First-principles data

- the reaction SiH4* → SiH3* + H* on Si-terminated NbSi2(10-12) precovered with 13.7 Si per nm², 1.53 nm² cell: RPBE//rev-vdW-DF2 (remark: the layer has a lower arrangement that the search missed) activation barrier for the back reaction starting from separately adsorbed products 1.65 eV, ETS relative to the gas-phase reactant 0.94 eV